Q: What does WC give for a (100)-oriented surface of Mn$_{2}$Pd$_{3}$Au$_{6}$ (C2/m) (8.6 Å film)?
A: The electronic DOS in a window of about ±0.2 eV centered on the Fermi energy is 0.419 states/eV per atom, the near-E$_{F}$ spin polarization is -13.90 % and the highest spin magnetic moment among all atomic sites is 4.369 Bohr magnetons.

Task: estimate the HSE06 result for the (010) surface of Ca3Mg2Ga (Cmmm) (16.1 Å film).
Answer: vacuum work function 2.97 eV

Task: estimate the r²SCAN result for ZrP (R3m).
Answer: lattice constant a 3.678 Å and unit cell dimension c 19.17 Å

Q: What does r²SCAN give for a Ti dopant on a Nb site in cubic perovskite BaNbO$_{3}$ (Pm-3m) (25% Ti)?
A: The electronic DOS in a window of about ±0.4 eV centered on the Fermi energy is 0.260 states/eV per atom.

Q: What does r²SCAN give for a (010)-oriented surface of YSc$_{2}$CuAl$_{3}$Ge$_{2}$ (Amm2) (17.7 Å film)?
A: The surface formation energy is 1.22 J/m^2.

Q: What does EAM (force field) give for AuCu$_{3}$ (Pmmm)?
A: The bulk modulus B is 198 GPa.
In experiments on AuCu3 (phase not stated), the bulk modulus is 151.8 GPa (300 K, cubic, from single-crystal elastic constants).

Task: estimate the rev-vdW-DF2 result for a neutral Zr vacancy (site 1 of 3) in Hf$_{2}$Zr$_{4}$CN$_{5}$ (Pmmm) (48-atom cell).
Answer: electronic DOS in a window of about ±0.4 eV centered on the Fermi energy 0.282 states/eV per atom

Q: What does DD-RSH-CAM give for a Si dopant on an Al site (site 2 of 5) in Ga$_{3}$Al$_{5}$P$_{5}$As$_{3}$ (Cm) (10% Si) (remark: doubtful)?
A: The total magnetic moment per cell is 0.000 Bohr magnetons and the highest spin magnetic moment among all atomic sites is 0.000 Bohr magnetons.

Task: estimate the LDA result for Y3CuO (Cmcm).
Answer: electronic DOS in a window of about ±0.4 eV centered on the Fermi energy 0.780 states/eV per atom

Task: estimate the r2SCAN+rVV10 result for NbTiS$_{2}$Se$_{2}$ (C2/m).
Answer: electronic DOS in a window of about ±0.4 eV centered on the Fermi energy 0.449 states/eV per atom

Q: What does r²SCAN give for γ-SrRh$_{2}$As$_{2}$?
A: The mean atomic volume is 19.9 Å³/atom.

Task: estimate the HSE06 result for a (001)-oriented surface of Ag$_{8}$Al$_{3}$ (C2/m) (10.1 Å film) (remark: doubtful: it includes the strain energy of another functional's geometry).
Answer: surface formation energy 1.07 J/m^2